compound	space group	system	theory	remark	calculated Eg [eV]
Co2NiAg intermetallic	I4/mmm, no. 139	(100) facet, 3.6 Å thick	DFT-r2SCAN	-	0.00
scandium manganese palladium germanide (Sc3Mn2PdGe3)	Amm2, no. 38	(010) facet, 22.5 Å thick	DFT-HSE06	not the ground state	0.00
TeSe3O8	Pm, no. 6	-	HSE06+D3	doubtful: two programs disagree under rev-vdW-DF2	4.79
Ba8Mg intermetallic	I4/mmm, no. 139	(101) facet, 9.0 Å thick	DFT-r2SCAN	-	0.00